Simulation summary

At the ωB97X-D3(BJ) level, gaseous AlMe3⁻ (doublet, anion of: trimethylaluminium (TMA)) (remark: the ion is at best metastable) shows an Al(center)–C(ligand) distance of 2.013 Å and a C–Al–C angle of 110 °.
According to transition-state theory on HSE06-D3(BJ)//r²SCAN+rVV10, tricarbonyl(cycloheptatriene)molybdenum adsorbed on a full inhibitor layer of bis(dimethylamino)dimethylsilane (bound by SiMe2(NMe2)2 + H* → SiC4H12N* + C2H7N; 2.1 per nm²) on a-SiO2 with an OH site density of 4.1 sites/nm² (slab cell with a surface area of 1.45 nm²) (remark: not checked against measurements; one patch of a glass that a learned potential made; the slab has a lower form; with estimated vibrations) has an Arrhenius parameter Ea of molecular desorption at 250 °C of 0.77 eV, a lg(k_des/s⁻¹), molecular desorption, T = 150 °C of 8.7, a lg(k_des/s⁻¹), molecular desorption, T = 250 °C of 10.5 and a lg(k_des/s⁻¹), molecular desorption, T = 350 °C of 11.7.
According to PBE0-D3(BJ)//ωB97X-D3(BJ), the gas-phase dissociative ionization e⁻ + HCOOMe → OCH3⁺ (rearranged) + HCO + 2 e⁻ (parent molecule: methyl formate) has a thermochemical threshold Eth(0 K) of 11.51 eV.
According to HSE06-D3(BJ)//r²SCAN+rVV10, the etch step (*Si)3SiF + H2O(g) → (*Si)3Si(OH) + HF(g) (H2O replacing F) on slab of Si(111) whose top-layer atoms are each capped with one F (1.15 nm² slab model) (remark: not checked against measurements) has an adsorption energy E_ads before reaction (negative = exothermic) of -0.18 eV, an energy of the separated products relative to the separated reactants of 0.22 eV, an E(adsorbed products) − E(separated reactants) of 0.05 eV and a desorption energy of the gas-phase product of 0.17 eV.
According to DFT-r2SCAN, the O self-interstitial adjacent to Sn at the Ga position (O_i–Sn_Ga) in InGaZnO4 (P2/m) (ordered-cation model, ground-state structure for each q) (remark: not checked against measurements) has a minimum eigenvalue of the elastic dipole tensor P(q = -1), electron chemical potential at the VBM (positive for a defect that expands the host) of 13.9 eV, an intermediate principal value of the elastic dipole tensor (positive = expansive) for charge state -1, Fermi level at the VBM of 22.0 eV and an elastic dipole tensor, max. principal value (q = -1, EF at VBM, > 0 for expansion) of 23.7 eV.
According to transition-state theory on ωB97M-V//r²SCAN+rVV10, the etch step (*Ge)(*GeF)(*Si)SiF + HF(g) → (*Ge)(*Si)SiF2 + *GeHF (HF breaking the Si-Ge dimer bond) on Si0.5Ge0.5(100)-(2×1), with one F on each dimer atom (at a site where one Si atom starts bonded to F at 1.59, Si at 2.36, Ge at 2.39, Ge at 2.47 Å, 1.22 nm² cell) (remark: r2SCAN+rVV10 missed its lab check on barriers; one random arrangement of the alloy) has a log10(rate/s⁻¹) per free site, from the gas at 1 Torr and 25 °C of -12.7, a log10(rate/s⁻¹) per free site, from the gas at 1 Torr and 250 °C of -6.0, a log10(rate/s⁻¹) per free site, from the gas at 1 Torr and 600 °C of -2.3, a log10 k_ads→TS (s⁻¹) at 25 °C, adsorbed state as reactant of -9.9, a log10 k_ads→TS (s⁻¹) at 250 °C, adsorbed state as reactant of -0.2 and a log10 k_ads→TS (s⁻¹) at 600 °C, adsorbed state as reactant of 5.0.
At the non-spin-polarized r²SCAN+rVV10//rev-vdW-DF2 level, the reaction SiClF* → SiF* + Cl* on NiSi(010) (remark: the same calculation in rev-vdW-DF2 missed its lab check; these minima needn't be the lowest) shows a forward reaction barrier relative to the local minimum directly before the TS of 0.057 eV and a reverse barrier from the local minimum just after the transition state of 0.452 eV.
At the HISS + one-dimensional multiphonon theory with HSE06 coupling level, interstitial C in monoclinic HfO2 (P21/c) (net spin 1 μB at charge -1 and 0 μB at charge -2, in a metastable form at charge -1) (remark: one charge is never the lowest (negative U); depends on where the coupling is taken; such values missed their lab check badly, and real capture can be far faster) shows a direct multiphonon electron capture cross-section at 300 K, charge state -1 of 1.8e-20 cm².
According to RPBE on r²SCAN geometries, Al diffusion via vacancies in Ti2N (P42/mnm) (Ti sublattice, paired with V_Ti, rich limits at the elemental references or the onset of spontaneous vacancy formation, other compounds not considered) (remark: the same calculation in r2SCAN missed its lab check; diffusion in real samples may be far faster) has an Ea for diffusion, equilibrium cv, Ti-rich of 5.43 eV and an Ea for diffusion, equilibrium cv, N-rich of 3.66 eV.
At the PBEsol at r²SCAN's lattice level, N at the C position adjacent to As at the Si position (NC–AsSi) in 4H-SiC (4H polytype, charge 0, Cs symmetry, atom: the defect's N, with 3 Si as neighbours) shows a highest local vibrational mode (LVM) frequency with only this atom allowed to move of 776 cm^-1.
According to ωB97M-V//ωB97X-D3(BJ), the gas-phase dissociation F3NO⁺ (in loosely held pieces) → NF3 + O⁺ (remark: not checked against measurements; unsure, as CCSD(T) disagrees) has a dissociation energy at 0 K of 4.20 eV.
According to r²SCAN+rVV10//rev-vdW-DF2, Ti(cyclo[CCHCHCHCH])Cp adsorbed on N/Ti-terminated TiN(100) (remark: the same calculation in rev-vdW-DF2 missed its lab check) has a formation energy w.r.t. Ti(s) + CH4(g) + H2(g) of 10.69 eV.
According to rev-vdW-DF2, the reaction cyclo[C(CH(CH3)2)CH(O)CHC(CH3)CHCH]* → cymene* + O* on Ru(0001) (cymene: p-cymene) (remark: not checked against measurements) has a reaction energy for separately adsorbed reactants and products of -1.44 eV.
According to transition-state theory on r²SCAN-D4//PBE0-D3(BJ), the gas-phase reaction Zr(NMe2)3(OMe) → ZrH(NMe2)3 + HCHO (remark: not checked against measurements; the saddle lies below the separated products) has a log10 of the high-pressure-limit rate constant in s⁻¹ at 200 °C of -13.4, a log10 of the high-pressure-limit rate constant in s⁻¹ at 300 °C of -8.8 and a log10 of the high-pressure-limit rate constant in s⁻¹ at 400 °C of -5.4.
According to DFT-r2SCAN, MgGa2 (Pbam) (r2SCAN structure, axes c < a < b) has a specific Sharvin conductance, (001) plane of 0.521 ×10¹⁵ S/m², a specific Sharvin conductance, (100) plane of 0.391 ×10¹⁵ S/m², a specific Sharvin conductance, (010) plane of 0.271 ×10¹⁵ S/m², a specific Sharvin conductance, (110) plane of 0.382 ×10¹⁵ S/m², a specific Sharvin conductance, (101) plane of 0.502 ×10¹⁵ S/m² and a specific Sharvin conductance, (011) plane of 0.516 ×10¹⁵ S/m².
At the r²SCAN+rVV10 level, the reaction O(surface) + 2 HF(g) → 2 F(surface) + H2O(g) on (111)-oriented bixbyite In2O3 with 10.1 oxygen atoms per nm² of its clean surface exchanged for fluorine at 2 F per O (A = 1.78 nm² per surface cell) (remark: not checked against measurements; a rebuilt layer, which a real surface needn't reach) shows a mean energy of reaction for building up this coverage from zero of -1.56 eV and a mean reaction energy between 6.8 nm⁻² and this coverage of -1.27 eV.
According to PBEsol + Boltzmann transport with electron-phonon scattering, LaPd (Cmcm) (lattice constants a < c < b) (remark: the same calculation in r2SCAN missed its lab check) has an a-axis phonon-limited resistivity at 295 K of 21.1 μΩ cm, a phonon-limited electrical resistivity along b at 295 K of 26.4 μΩ cm, an electrical resistivity due to phonon scattering at 295 K, current along c of 15.8 μΩ cm, a phonon-limited ρ (295 K, from direction-averaged σ) of 20.2 μΩ cm and a carrier mean free path of the electrons at 295 K, as the ρλ product over the electron-phonon resistivity of 6.00 nm.
According to DFT-r2SCAN, a freestanding (100) thin film (t = 0.63 nm) of Mo (Im-3m) (4-atomic-layer slab, ordered Cl adsorption on the top side at a coverage of 10.1 × 10¹⁴ atoms/cm², conduction along [001] at 300 K) (remark: not checked against measurements; the adsorbed atoms are so close that they probably repel and overlap; for the clean film: magnetic here, unlike the bulk, perhaps spuriously; for the clean film: functionals differ widely on its moments) has a ballistic conductance ratio G/G_clean (same crystallographic direction) of 0.514.
According to B3LYP-D4/C-PCM with no outer waters, aqueous-phase C6H5O3⁻ (singlet; ligand, in any protonation state: maltolate) has a zero-point energy correction of 259.9 kJ mol⁻¹.
At the rev-vdW-DF2 level, substitutional S on one Al site 2.3 Å below the Al-terminated θ-CuAl2(001) surface (S moves off-site on relaxation) (remark: metastable, as the impurity lies over 1 eV lower away from the site) shows a S height above the topmost atoms of the clean surface of -1.47 Å, an off-site displacement of S of 0.91 Å, a nearest-neighbor S–Al distance of 2.42 Å, a nearest-neighbor S–Cu distance of 2.48 Å, a QTAIM charge of S of -1.36 e and a largest atomic displacement in the host lattice of 0.52 Å.
According to r²SCAN+rVV10, perovskite CaTiO3 with 3 La for Ca and 3 Al for Ti in 8 formula units (one quasi-random cell, stress-free, space group P1) (remark: not checked against measurements) has a calculated Eg of 2.52 eV.
According to rev-vdW-DF2//r²SCAN+rVV10, the reaction Hf* + F* + C2H6(g) → Hf(C2H5)* + HF(g) at a top Hf atom (originally bonded to 6 F) on HfF4 surface with (100) orientation (A = 1.52 nm² per surface cell) (remark: not checked against measurements) has a ΔE_uptake of the ligand of 2.21 eV.
According to optB88-vdW//rev-vdW-DF2, CH3CCH adsorbed on Al/Ni-terminated NiAl(110) (remark: the same calculation in rev-vdW-DF2 missed its lab check on binding energies) has a ΔG of adsorption at 200 °C and a pressure of 10 Pa, harmonic adsorbate model of -0.64 eV, a ΔG of adsorption at 300 °C and a pressure of 10 Pa, harmonic adsorbate model of -0.38 eV and a ΔG of adsorption at 400 °C and a pressure of 10 Pa, harmonic adsorbate model of -0.11 eV.
At the optB88-vdW//rev-vdW-DF2 level, Ir(CH2CHCHCH2)* → Ir(CH2CHCCH2)* + H* on Ir(111) (remark: this method puts whole depositions too far uphill) shows a reaction energy for separately adsorbed reactants and products of 0.24 eV.